Simulation summary

Within rev-vdW-DF2//r2SCAN+rVV10, the reaction MoO2Cl2 → MoOCl2* + O* at a full inhibitor layer of ethanol (bound by EtOH → C2H5O* + ½ H2; 5.9 per nm²) on clean Mo(110) (simulation cell cross-section 1.54 nm²) (remark: not checked against measurements; the inhibitors move aside, over an unknown barrier) is found to have a reaction energy (from the separated reactants to the adsorbed products) of -3.42 eV.

HF* dissociation into F* and H* on CO-covered Ru(0001) (CO coverage 3.9 nm⁻²) (cell cross-section 1.02 nm^2) was studied in r2SCAN+rVV10//rev-vdW-DF2 (remark: not checked against measurements), where its reaction energy (each species adsorbed separately) equals -0.71 eV.

The reaction O-H* + Hf(NO3)4 → O-Hf(NO3)3* + HNO3 on a-SiO2 (4.1 OH/nm²) (simulation cell cross-section 1.45 nm²) was studied in r2SCAN+rVV10 (remark: not checked against measurements; one patch of a glass that a learned potential made; the slab has a lower form), where its reaction energy (from the separated reactants to the adsorbed products) equals -1.02 eV, its reaction energy (from the separated reactants to the separated products) equals -0.33 eV, its reaction energy (from the separated reactants to the separated products, with the surface annealed) equals -0.50 eV and its desorption energy of the gaseous product equals 0.69 eV.

Within rev-vdW-DF2, NH2* → NH* + H* on W(110) (remark: not checked against measurements) is found to have a reaction energy (each species adsorbed separately) of -0.98 eV.

Within rev-vdW-DF2, CH2NH2* → CH2NH* + H* on Ir(111) (remark: not checked against measurements) is found to have a reaction energy (each species adsorbed separately) of 0.15 eV.

CH3C(N)NC(CH2)CH2O* → CH3C(N)NC(CH2)CHO* + H* on Cu(111) was studied in RPBE//rev-vdW-DF2 (remark: not checked against measurements), where its reaction energy (each species adsorbed separately) equals 0.50 eV.